Computed values

## Ag [#225], bound vacancy–nitrogen pair, N next to 5 Ag
DFT (r2SCAN) results
remark: not checked against measurements; a site further from the vacancy may bind it more
binding energy of interstitial nitrogen to the vacancy excluding ZPE (positive for attraction): 0.09 eV
binding energy E_b between the vacancy and the N interstitial (zero-point vibrations included, positive if binding is favourable): 0.10 eV